Simulation summary

compound & space group & system & theory & result \\
\hline
Zn₃CdMgTe₅ & - & slab model of the (010) surface, ~9 Å thick, indexed on the ordered crystal's axes, outermost Te replaced by S & DFT-PBEsol & ionization energy 5.49 eV \\
UNi2In & Fm-3m & - & DFT-PBEsol & volume 16.2 Å³/atom \\